* bare a-InGaZnO₄, one impact of a neutral 25 eV H atom, incident along the normal, aimed at a point 0.1 Å from the highest In atom, on a line that passes 1.69 Å from O at the top and 0.10 Å from In 1.2 Å below the top, slab at 0 K, depths below the host's highest atom, negative above it: r²SCAN molecular dynamics (remark: the pseudopotentials make the closest collision's repulsion too high; one trajectory, not a mean; a learned potential made the glass) depth of the projectile (at 5.4 fs) -0.03 Å, depth of the projectile (at 6.4 fs) -0.63 Å, depth of the projectile (at 7.3 fs) -1.23 Å, depth of the projectile (at 8.2 fs) -1.83 Å